Simulation summary

## In0.125Ga0.875As/AlAs0.875Sb0.125 on InP(001)
HSE06 + spin-orbit coupling results
conduction-band offset (second layer minus the first layer): 0.523 eV
valence-band offset (first layer minus the second layer): 0.398 eV
calculated bandgap of the first layer: 0.616 eV
calculated bandgap of the second layer: 1.537 eV